Computed values

When CuZnAs (copper zinc arsenide) (space group P63mc) ((11-20) in-plane biaxial strain of -1.5%) is calculated with SevenNet-0 (machine-learned potential), the strain energy is 2.416 meV atom⁻¹ and the average in-plane normal stress (+ tensile, − compressive) is -1.478 GPa.
When MgCdGe (magnesium cadmium germanide) (space group F-43m) (+1.5% uniaxial strain parallel to [111]) is calculated with r2SCAN+D3(BJ)-ATM+SOC, the strain energy is 1.475 meV atom⁻¹ and the σ (uniaxial, tension positive) is 1.457 GPa.
When Sr4Au3Sb (space group I4/mmm) (-2% biaxial strain in the (001) plane) is calculated with PET-OMAD-S (machine-learned potential), the strain energy is 5.500 meV atom⁻¹ and the average in-plane normal stress (+ tensile, − compressive) is -1.585 GPa.
When Cd3ZnS2Te2 (space group R3m) (-0.5% biaxial strain in the (0001) plane) is calculated with Stillinger-Weber (force field), the strain energy is 0.449 meV atom⁻¹ and the average in-plane normal stress (+ tensile, − compressive) is -0.517 GPa.